First-principles data

| compound | space group | system | method | calculated band gap [eV] |
|---|---|---|---|---|
| SnSiO4 | Cmmm | on the lattice of SnGeO4 | GW (G0W0@PBE) | 2.81 |
| Ba3ZrPb2O9 | P-3m1, trigonal | - | PBE0@PBE | 3.04 |
| NaLaZr2O6 | Cm | - | DFT-PBEsol | 3.38 |
| WReTe4 | P-6m2 | at 0.5 GPa | hybrid DFT (HSE06) | 0.00 |